DFT results

Task: estimate the DFT-HSE06 result for YAu8Al4 (C2/m, #12).
Answer: DOS near EF (about ±0.4 eV) 0.287 states/eV per atom

Task: estimate the DFT-r2SCAN result for a P atom occupying a Se lattice site (P_Se) (site 5 of 7) in V2Sn2SSe7 (Cm, #8) (x_P = 7.14%).
Answer: DOS near EF (about ±0.4 eV) 0.406 states/eV per atom, spin polarization near the Fermi level 44.38 %, total magnetization of the cell 3.217 μ_B and largest atomic spin magnetic moment 1.286 μ_B

Q: What does DFT-HSE06 give for a Pb atom occupying a Mg lattice site (Pb_Mg) (6-fold site) in SrMg5 (P6/mmm, #191) (x_Pb = 3.33%)?
A: The DOS near EF (about ±0.4 eV) is 0.472 states/eV per atom.

Task: estimate the SG4 result for MgPt7Ge2Bi2 (Fmmm, #69).
Answer: DOS near EF (about ±0.4 eV) 0.553 states/eV per atom

Task: estimate the r2SCAN-L result for Y2ScC (C2/c, #15).
Answer: DOS near EF (about ±0.4 eV) 1.067 states/eV per atom

Q: What does DFT-HSE06 give for PtZn3 (Pm-3m, #221)?
A: The DOS near EF (about ±0.4 eV) is 0.234 states/eV per atom.

Q: What does DFT-HSE06 give for substitutional Na (Na_V) in body-centered cubic V (1/32 substitution)?
A: The DOS near EF (about ±0.4 eV) is 1.122 states/eV per atom.

Q: What does vdW-DF2 give for Ti2CrPt2CuAl2 (P-4m2)?
A: The DOS near EF (about ±0.4 eV) is 0.512 states/eV per atom.